Compound  Symmetry  Case  Method  Substitution energy [eV]
Nb2CN  Cmc21  S substituting for N, 1 in 8  PET-OMat-S (machine-learned potential)  0.92